DFT results

At the PBEsol ΔSCF on HSE06 geometries level, the mean line of the regular Si atoms inside the 4H-SiC in a stack of nitrided SiO2 film on the polar 4H-SiC surfaces (remark: one small model of the interface) shows a Si 2p CEBE (zero at EV of 4H-SiC, scale calibrated to one measured line) of 99.78 eV.

According to HSE06 on r2SCAN geometries, an O atom (bonded to 1 In and 2 Zn; 3.54 Å from the defect) at an O vacancy holding one H (charge -1; as H on metal; the missing O was bonded to 2 In and 1 Zn; nearest metals In at 1.4 Å, In at 2.4 Å, Zn at 2.6 Å, Ga at 3.1 Å and In at 3.7 Å) in a-InGaZnO4 at a low density of 4.75 g/cm³ (remark: such values missed their lab check; a learned potential made the glass; metals trap two of the electrons, and in HSE06 such forms are almost never as stable as charge +1) has a nuclear quadrupole coupling constant C_Q of ¹⁷O of -4.75 MHz.